First-principles data

Q: What does MEAM (force field) give for intermetallic MnFe2Ni2 (space group R-3m)?
A: The bulk modulus K is 164 GPa.

Task: estimate the PET-OMAD-S (machine-learned potential) result for a neutral zinc-site vacancy (site 1 of 4) in CdZnSeTe (space group P1) (32 atoms per supercell, pure elements as reference).
Answer: E_f 2.08 eV

Q: What does HSE06 hybrid DFT give for the (001) surface of orthorhombic SrSnO3 (space group Pnma) (8.6 Å film)?
A: The E_vac − E_CBM is 4.07 eV.

Task: estimate the TM result for the (110) intermetallic Ti2CrZn surface (space group P4/mmm) (film thickness 8.7 Å) (remark: doubtful: it includes the strain energy of another functional's geometry).
Answer: E_surf 2.55 J/m^2

Q: What does r2SCAN meta-GGA give for gallium replacing indium (site 2 of 3) in intermetallic La3In5 (space group Cmcm) (10% Ga doping)?
A: The DOS near EF (about ±0.4 eV) is 0.693 states/eV per atom.

Q: What does HSE03 give for a (100) film of intermetallic Y2HfGa2 (slab thickness of about 14 Å, surface indexed in the ordered cell)?
A: The DOS near EF (about ±0.2 eV) is 0.858 states/eV per atom.

Q: What does DFT (PBEsol) give for As substituting for C in Sn2Si5C (space group Pm) (1 in 4)?
A: The DOS near EF (about ±0.4 eV) is 0.241 states/eV per atom.

Q: What does HSEsol give for the (11-20) YAlCO surface (space group R-3m) (film thickness 6.9 Å)?
A: The ionization energy is 3.84 eV.